Y₃Sc₄InN₈ [Pmmm, No. 47], neutral N monovacancy (V_N) (next to 4 Sc and 2 Y), supercell size: 32 atoms, reference: pure elements / SevenNet-l3i5+D3(BJ) (machine-learned potential) / energy of formation: 3.69 eV
AlB2P3 [Cmc21], neutral P-on-B antisite, 72-atom cell, from the pure elements / SCAN (remark: doubtful: it includes the strain energy of another functional's geometry) / energy of formation: 3.08 eV
2H-carborundum, neutral Si monovacancy (V_Si), C-rich environment, 36 atoms per supercell / PET-OMat-S (machine-learned potential) / energy of formation: 7.08 eV
CsCd4As3 [R-3m], neutral Cd vacancy (4-fold site), 32-atom cell, from the pure elements / LDA (remark: doubtful: it includes the strain energy of another functional's geometry) / energy of formation: 1.17 eV
hcp metallic rhodium, neutral H at an interstitial site (Hᵢ), supercell size: 36 atoms, reference: pure elements / LDA (remark: doubtful: it includes the strain energy of another functional's geometry) / energy of formation: -0.25 eV
ordered Al₀.₂₅In₀.₇₅P [P-43m, No. 215], neutral Li at an interstitial site (Liᵢ), supercell size: 32 atoms, reference: pure elements / PET-OMat-S (machine-learned potential) / energy of formation: -0.58 eV
Cs5AgSe3 [P31m], neutral Se vacancy, 27-atom cell, from the pure elements / LDA (remark: doubtful: it includes the strain energy of another functional's geometry) / energy of formation: 2.77 eV
TiTaNbC₃ [P3m1, No. 156], neutral Nb monovacancy (V_Nb), supercell size: 24 atoms, reference: pure elements / PET-OMAD-S (machine-learned potential) / energy of formation: 5.84 eV
ordered Sn₀.₂Si₀.₈C [Cm, No. 8], neutral Si self-interstitial (Siᵢ), supercell size: 30 atoms, reference: pure elements / PBE (remark: doubtful: it includes the strain energy of another functional's geometry) / energy of formation: 9.17 eV
Mg2SnSiN4 [I-4], neutral Mg vacancy (site 2 of 2), 32-atom cell, from the pure elements / PBE / energy of formation: 6.23 eV
In2AlAs3 [I-4m2], neutral Al interstitial, 30-atom cell, from the pure elements / MACE-MPA-0 (machine-learned potential) / energy of formation: 1.84 eV
B2 TiZn, neutral antisite Zn on the Ti sublattice (Zn_Ti), Zn-rich environment, 32 atoms per supercell / r2SCAN / energy of formation: 0.19 eV
BiSbSe₃ [R3m, No. 160], neutral antisite Bi on the Sb sublattice (Bi_Sb), 35-atom supercell at -0.5% equibiaxial strain parallel to (0001), pure elements as reservoirs / r2SCAN (remark: doubtful: it includes the strain energy of another functional's geometry) / energy of formation: -0.39 eV
InGaO₃ [R32, No. 155], neutral Ga monovacancy (V_Ga), supercell size: 40 atoms, reference: pure elements / PET-OMat-S (machine-learned potential) / energy of formation: 8.73 eV
scheelite-type lutetium vanadate, neutral O monovacancy (v_O), supercell size: 24 atoms, reference: pure elements / PBE / energy of formation: 5.02 eV
TiMoS2Se2 [P3m1], neutral Se-on-S antisite (next to 3 Ti), 24-atom cell, from the pure elements / PET-MAD-S 1.6 (machine-learned potential) (remark: doubtful: it includes the strain energy of another functional's geometry) / energy of formation: 0.51 eV
AlInO₃ [R3c, No. 161], neutral antisite Al on the In sublattice (Al_In), supercell size: 40 atoms, reference: pure elements / r2SCAN / energy of formation: -3.13 eV
MgZnO2 [C2/m], neutral Mg vacancy (site 2 of 2), 32-atom cell, from the pure elements / MACE-MPA-0 (machine-learned potential) / energy of formation: 6.61 eV
MoSi2-type Hf2Cu [I4/mmm], neutral Hf-on-Cu antisite, under -0.8% of biaxial strain in the (001) plane, 27-atom cell, Cu-rich / PET-OMAD-S (machine-learned potential) / energy of formation: 2.05 eV
Mo3Fe3N [Fd-3m], neutral Fe vacancy (12-fold site), 28-atom cell, from the pure elements / r2SCAN+rVV10 (remark: not the ground state; doubtful: it includes the strain energy of another functional's geometry) / energy of formation: 1.09 eV
Hf₅ZrN₆ [P-6m2, No. 187], neutral Hf monovacancy (V_Hf) (site 3 of 3), supercell size: 48 atoms, reference: pure elements / r2SCAN (remark: doubtful: it includes the strain energy of another functional's geometry) / energy of formation: 3.97 eV
B2 LuAu, neutral antisite Lu on the Au sublattice (Lu_Au), Au-rich environment, 32 atoms per supercell / PBE / energy of formation: 4.31 eV
zinc-blende beryllium selenide, neutral Se monovacancy (V_Se), Se-rich environment, 54 atoms per supercell / r2SCAN (remark: doubtful: it includes the strain energy of another functional's geometry) / energy of formation: 5.17 eV
ordered Ge₀.₇Si₀.₃ [R3m, No. 160], neutral Ge monovacancy (V_Ge) (site 3 of 7), Ge-rich environment, 30 atoms per supercell / PET-OMat-S (machine-learned potential) / energy of formation: 2.33 eV
Sb₂AsS₂ [C2/m, No. 12], neutral antisite S on the As sublattice (S_As), supercell size: 30 atoms, reference: pure elements / MACE-MPA-0 (machine-learned potential) (remark: doubtful: it includes the strain energy of another functional's geometry) / energy of formation: -0.06 eV
magnesium telluride (MgTe) [P6₄22, No. 181], neutral Te monovacancy (V_Te), Mg-rich environment, 24 atoms per supercell / PBE / energy of formation: 1.83 eV
LiHg3 [P63/mmc], neutral Li vacancy, under +1.2% of biaxial strain in the (0001) plane, 24-atom cell, Hg-rich / PET-MAD-S 1.6 (machine-learned potential) / energy of formation: 0.20 eV
ordered Sn₀.₁Si₀.₉ [Cm, No. 8], neutral Si monovacancy (V_Si) (site 8 of 9), Sn-rich environment, 30 atoms per supercell / r2SCAN / energy of formation: 3.99 eV
GaAlPAs [Pmm2, No. 25], neutral As self-interstitial (Asᵢ), supercell size: 32 atoms, reference: pure elements / r2SCAN (remark: doubtful: it includes the strain energy of another functional's geometry) / energy of formation: 3.89 eV
ReSTe [I-4m2], neutral antisite Re on the S sublattice, 24 atoms per supercell, pure elements as reference / PBEsol / energy of formation: 5.32 eV
TiNb₂Mo₄ [Cm, No. 8], neutral antisite Nb on the Ti sublattice (Nb_Ti), supercell size: 28 atoms, reference: pure elements / r2SCAN / energy of formation: -0.11 eV
WMoS₂Se₂ [P-6m2, No. 187], neutral F at an interstitial site (Fᵢ), supercell size: 24 atoms, reference: pure elements / PBE+D3(BJ) / energy of formation: 0.86 eV